Calculated properties

compound; case; theory; remark; Mo 3d5/2 core-electron binding energy (CEBE) from E_F on a scale anchored to one measured line [eV]; Mo 3d5/2 BE shift from the substrate signal [eV]
Mo(110) surface with a 1/2 ML (2×1) oxygen overlayer in threefold sites; "surface Mo atom (bonded to O and 10 Mo, and to O and C of the adsorbate; 1.2 Å below the adsorbate-free surface's top heavy atom; one of 2 alike) beside intact adsorbed tricarbonyl(1,3-cyclohexadiene)ruthenium, coverage 0.89 per nm²"; PBEsol ΔSCF on r2SCAN+rVV10 geometries; "its lab check passed, but had no case like this; at best metastable, as a reacted form is lower"; 228.14; 0.24